Simulation summary

[HSE06] MnSnSe₄, V_Se⁰ center (next to 1 Mn and 2 Sn) in a sheet, supercell of 36 atoms: mean density of states in a window of roughly ±0.4 eV centred on E_F = 0.148 states/eV per atom, spin polarization near E_F = 29.09 %, maximum local spin moment = 3.793 μB